Pd4Se(001)/AuSn(0001) interface / r2SCAN+rVV10 / d_min (film–substrate) 2.63 angstrom
largely disordered HfTl gate on amorphous HfO2, interfacial oxygen 2 nm⁻² / r²SCAN (remark: a learned potential made the glass) / vacuum work function of the separated metal slab 4.247 eV / unrelaxed W_sep 3.364 J/m²
SrMg2N2(10-11)/hexagonal CdS(11-20) interface / r2SCAN+rVV10 / ideal work of separation (W_sep) 0.65 J/m² / d_min (film–substrate) 2.18 angstrom / interface dipole (ID) -1.63 eV
CoSn(10-10)/WC(11-20) interface / r2SCAN+rVV10 / ideal work of separation (W_sep) 3.58 J/m² / d_min (film–substrate) 2.04 angstrom / ΔΦ (CoSn relative to WC) -0.41 eV
amorphous GaYO3 on top of 4H-SiC / dielectric-dependent PBE0 (remark: a learned potential made the glass) / calculated electronic band gap of the insulating layer 5.424 eV
crystalline HfTiN2 on amorphous HfSiO4 with 2 O/nm² between them / r²SCAN (remark: a learned potential made the glass; this method failed its lab check) / metal gate effective work function 4.253 eV
PtBi2 on InAlP2(110) / r2SCAN with HSE06 band edges (remark: this method failed its lab check) / n-type SBH 1.39 eV / p-type SBH 0.85 eV
Cr(110)/GaN(10−10) interface / r2SCAN+rVV10 (remark: this method failed its lab check) / separation work 2.77 J/m² / adhesion work (no more than twice the surface energy of the metal) 2.77 J/m² / Young's contact angle 97 °
CuAlTe2(110)/AlSb(110) heterostructure / r2SCAN+rVV10 / valence-band edge of CuAlTe2 above that of AlSb -0.02 eV
As2Te3(001) with a TiN(100) overlayer / r2SCAN+rVV10 with HSE06 band edges (remark: this method failed a lab check: a barrier's change between two metals on one substrate) / n-type SBH 0.41 eV / p-type SBH 0.25 eV
ZrSe3 monolayer/WSi2(110) / r2SCAN+rVV10 (remark: the sheet didn't stay whole) / unrelaxed work of adhesion 1.609 J/m² / vertical distance between the monolayer and the surface 2.725 angstrom / contact work function 4.272 eV / VL shift on addition of the two-dimensional layer 0.624 eV
CdTe(110)/ZnSnSb2(110) heterostructure / r2SCAN+rVV10 with dielectric-dependent hybrid r2SCAN band edges (remark: not checked against measurements) / valence-band edge of CdTe above that of ZnSnSb2 -0.95 eV / conduction-band edge of CdTe above that of ZnSnSb2 0.34 eV